DFT results

HRhS2 (Pmn2_1), -1.6% (010) biaxial strain by r2SCAN+D3(BJ) → energy relative to the unstrained cell 4.878 meV/atom, mean in-plane stress, positive in tension -3.121 GPa